Computed values

Formula; Case; Theory; Remark; Result
SnF4(001); reaction SnBr2* + 2 F* → Sn vacancy + SnF2Br2(g) at a top Sn atom (originally bonded to 6 F), 1.65 nm² cell; HSE06-D3(BJ)//r2SCAN+rVV10; "not checked against measurements; a state may be metastable"; ΔE_des of the etch product 2.92 eV
β-Si3N4(0001) slab with 6.0 NH2 and 6.0 NH surface sites per nm²; reaction N-H* + Al(OiPr)3 → N-Al(OiPr)2* + iPrOH (first ligand exchange), 1.50 nm² cell; r2SCAN+rVV10; -; length of the new aluminum–nitrogen bond in the reaction product 1.77 angstrom